DFT results

Ga4Ir3Rh (P4/mmm, No. 123) by DFT-r2SCAN => shear modulus 63.6 GPa, Young's modulus 175 GPa, Poisson ratio 0.38, density 14.4 g/cm³, hydrostatic bulk modulus 236 GPa, universal anisotropy index 0.35
Al2FeSc6 (P-62m, No. 189) by DFT-r2SCAN => shear modulus 37.4 GPa, Young's modulus 95.1 GPa, Poisson ratio 0.27, density 3.30 g/cm³, hydrostatic bulk modulus 68.9 GPa, universal anisotropy index 0.49
cubic hafnium(IV) nitride (I-43d, No. 220) by DFT-r2SCAN => shear modulus 117 GPa, Young's modulus 298 GPa, Poisson ratio 0.27, density 13 g/cm³, hydrostatic bulk modulus 217 GPa, universal anisotropy index 0.10 [measured: density 13.06 g/cm³ (cubic (c-Hf3N4)), bulk modulus 227 GPa (cubic (c-Hf3N4))]
La5PdGa4 (P4/mmm) by DFT-r2SCAN => shear modulus 22.7 GPa, Young's modulus 60.2 GPa, Poisson ratio 0.33, density 6.80 g/cm³, hydrostatic bulk modulus 58.5 GPa, universal anisotropy index 0.42
C16H39NaO6Si3 (R3) by r2SCAN+rVV10 => shear modulus 4.6 GPa, Young's modulus 11.6 GPa, Poisson ratio 0.27, density 1.28 g/cm³, hydrostatic bulk modulus 8.2 GPa, universal anisotropy index 1.1
Pd3Al (P4/mbm) by DFT-r2SCAN => shear modulus 62.7 GPa, Young's modulus 168 GPa, Poisson ratio 0.34, density 9.86 g/cm³, hydrostatic bulk modulus 174 GPa, universal anisotropy index 0.49
Ba2YCrO6 (Fm-3m) by r2SCAN+U => shear modulus 42.9 GPa, Young's modulus 117 GPa, Poisson ratio 0.37, density 6.11 g/cm³, hydrostatic bulk modulus 150 GPa, universal anisotropy index 2.6
TiTa3Mn8 (P3m1) by DFT-r2SCAN => shear modulus 112 GPa, Young's modulus 249 GPa, Poisson ratio 0.11, density 10 g/cm³, hydrostatic bulk modulus 106 GPa, universal anisotropy index 0.04